Crystal & Space group & Method & Result \\
\hline
Tl₃ReClF₆ & P4/mbm, no. 127 & DFT (r2SCAN) & magnetisation μ0M 0.16 T \\
La₄Cd₃Tl & R-3m, no. 166 & DFT (r2SCAN) & magnetisation μ0M 0.092 T; spin polarization P at the Fermi energy 22 % \\
ordered VTe₀.₅Se₁.₅ & P-6m2, no. 187 & r2SCAN+rVV10 & magnetisation μ0M 0.001 T; spin polarization P at the Fermi energy -73 % \\
YCu₃O₂(SeO₃)₂Cl & Pmmn, no. 59 & r2SCAN+U & magnetisation μ0M 0.17 T \\
elpasolite Cs₂KCrF₆ & - & r2SCAN+U & magnetisation μ0M 0.19 T \\
Rb₄Pu₃O₁₀ & P2₁/c, no. 14 & r2SCAN+U & magnetisation μ0M 0.32 T \\
Rb₃VCl₆ & C2/c, no. 15 & r2SCAN+U+rVV10 & magnetisation μ0M 0.082 T \\
NaPu4O12 & C2/m & DFT (r2SCAN) & magnetisation μ0M 0.38 T; spin polarization P at the Fermi energy 100 % \\
RbNiRhF6 & P312 & r2SCAN+U & magnetisation μ0M 0.16 T \\
Ti₆PdSn & Pm-3, no. 200 & DFT (r2SCAN) & magnetisation μ0M 0.043 T; spin polarization P at the Fermi energy -7 % \\
Rb3CrBr6 & R-3c & r2SCAN+U+rVV10 & magnetisation μ0M 0.10 T \\
Ce₄PaS₁₀ & I4/m, no. 87 & DFT (r2SCAN) & magnetisation μ0M 0.033 T; spin polarization P at the Fermi energy 100 % \\